Simulation summary

interstitial oxygen just below the copper (111) surface, O areal density 2.0 nm⁻², energetically preferred site in the top 2.15 Å of the solid; r²SCAN+rVV10 on rescaled rev-vdW-DF2 geometries (remark: the same calculation in rev-vdW-DF2 missed its lab check on pure metals); energy change on absorbing O from H2O(g) and releasing H2(g) (negative if energetically favourable) 2.10 eV; energy referenced to oxygen adsorbed on the surface 1.51 eV